Computed values

1. NaAlAsH (space group P6$_{3}$mc): EV93 electron band mass 0.36 m0
2. calcium niobium vanadium oxide (CaNbVO$_{6}$) (space group Cm), shear strain of +3% between the [010] and [100] directions: PBEsol (remark: doubtful) electron band mass 2.47 m0
3. ordered Rb$_{2}$K$_{0.5}$Na$_{0.5}$Sb (space group P-6m2): r2SCAN+D4 electron band mass 0.15 m0
4. Rb$_{2}$Sn$_{2}$AsBi (space group P3m1): TASK electron band mass 0.28 m0
5. 1T-PtS2 (space group P-3m1), +4.5% shear strain between [11-20] and [0001]: rVV10 (remark: doubtful: the gap is so narrow that the bands may be inverted) electron band mass 0.25 m0
6. C$_{4}$H$_{20}$Cl$_{6}$Ir$_{2}$O$_{6}$ (space group P-1), [100] axis strained uniaxially by -1.5%: r2SCAN+D3(BJ) (remark: doubtful) electron band mass 3.85 m0
7. hafnium zirconium palladium sulfide (HfZrPdS$_{6}$) (space group P1): WC (remark: doubtful) electron band mass 0.52 m0
8. InGaWO6 (space group P-31c): LDA electron band mass 1.24 m0
9. AgBSe2 (space group I-42d): EV93 electron band mass 0.41 m0
10. magnesium zinc mercury telluride (MgZn$_{3}$Hg$_{2}$Te$_{6}$) (space group C2), (001) in-plane biaxial strain of +0.8%: r2SCAN electron band mass 0.09 m0
11. Zr$_{3}$Si$_{5}$C$_{8}$ (space group P3m1): PBEsol electron band mass 0.85 m0
12. Sn$_{4}$AtI$_{7}$ (space group Cm): rVV10 electron band mass 0.28 m0
13. C26H8Br2F14N2O4 (space group P-1): r2SCAN+D3(BJ) (remark: doubtful: two programs disagree under rVV10) electron band mass 3.77 m0
14. R-phase bismuth iron oxide, shear strain of +5.4% between the [0001] and [11-20] directions: r2SCAN (remark: doubtful: two programs disagree under PBEsol) electron band mass 3.74 m0
15. CO$_{2}$ (carbon dioxide) (space group Pa-3): HSE06+D3 electron band mass 0.71 m0
16. ScHSSe (space group Cmc21), +1% biaxial strain in the (010) plane: r2SCAN+D3(BJ) electron band mass 1.02 m0
17. ordered Cd$_{0.4}$Zn$_{0.6}$Te (space group I-4m2): SCAN+rVV10 electron band mass 0.09 m0
18. 21R-SiC (space group R3m): PBEsol electron band mass 0.50 m0 [experimental value: SiC (6H, P63mc): electron mass = 0.61 m_e]
19. potassium bismuth hafnium oxide (KBiHf$_{2}$O$_{6}$) (space group R3): PBEsol electron band mass 0.51 m0
20. silver rubidium tin oxide (AgRbSn$_{2}$O$_{3}$) (space group R-3m): r2SCAN electron band mass 1.53 m0
21. yttrium lutetium tantalum oxide (YLu$_{2}$TaO$_{7}$) (space group Cmcm), (001) in-plane biaxial strain of +2.25%: r2SCAN electron band mass 1.15 m0
22. C$_{2}$H$_{7}$N$_{3}$S$_{2}$ (space group P-1), at a pressure of 2 GPa: SOGGA electron band mass 1.42 m0
23. Al$_{3}$Ga$_{3}$S$_{6}$TeSe$_{2}$ (space group Cm), (001) biaxial strain, ε$_{∥}$ = +3%, ε$_{⊥}$ = 0: PBEsol electron band mass 0.22 m0
24. BaSbAsO$_{6}$ (space group P-31m): mBJ electron band mass 0.80 m0
25. sodium lead hafnium selenide (Na$_{2}$PbHfSe$_{4}$) (space group P2/m): SCAN+rVV10 (remark: doubtful) electron band mass 0.56 m0
26. ordered Al$_{2}$Sn$_{0.5}$Ge$_{0.5}$Te (space group I-4), [110] axis strained uniaxially by +2.4%: HSE06 electron band mass 0.21 m0
27. ordered Ga$_{0.375}$Al$_{0.625}$P$_{0.125}$As$_{0.875}$ (space group Pm), using the In$_{3}$Al$_{5}$PAs$_{7}$ cell parameters: r2SCAN electron band mass 0.10 m0
28. rubidium cadmium indium chloride (RbCdInCl$_{6}$) (space group P312): AM05 electron band mass 0.65 m0
29. sodium indium chloride (Na$_{3}$InCl$_{6}$) (space group R3): HLE17 electron band mass 1.14 m0
30. AcLaTl2Te3Se (space group C2/m): PBEsol electron band mass 0.66 m0
31. CdCrSi4O10 (space group P4/ncc): r2SCAN electron band mass 0.54 m0
32. Cd6SSeTe4 (space group Cm, No. 8): LDA electron band mass 0.09 m0